Simulation summary

Au5Zn3 (#123); PET-OMat-S (machine-learned potential); volume per atom 16.7 Å³/atom